HSE06 hybrid DFT run on tetragonal Mg₂PtAuSb₂ (P4̄m2) (remark: doubtful: it includes the strain energy of another functional's geometry) finished: ΔE_mix vs. F4̄3m MgPtSb and F4̄3m MgAuSb = -27.65 meV per atom
HSE06 hybrid DFT run on orthorhombic LaInSb₂Te₆ (Imm2) finished: formation energy from the elements = -0.41 eV per atom
r2SCAN+D4 run on tetragonal ZnBiO₂I (I4mm) (remark: without LO-TO splitting) finished: ω_max(Γ) = 494 cm-1
PBEsol+SOC run on trigonal Mo₃TiC₂Sn₂ (P3m1) finished: near-Fermi-level density of states (DOS, window half-width ≈ 0.2 eV) = 0.547 states/eV per atom
GGA-PBEsol run on orthorhombic Nb₃VC₂N₂ (Pmm2) (remark: without LO-TO splitting) finished: ω_max(Γ) = 724 cm-1
HISS run on tetragonal ordered LaHg₀.₇₅Zn₀.₂₅ (P4/mmm), at 8 GPa finished: V/N = 26.0 Å³ per atom
GGA-PBEsol run on monoclinic ordered Rb₁.₂₅K₀.₇₅S (Pm) finished: static dielectric constant ε0 = 9.3
PET-OMat-S+D3(BJ) (machine-learned potential) run on MgZnGeS4 (I-4) finished: lowest ω_opt(Γ) (< 0 if imaginary) = 101.2 cm-1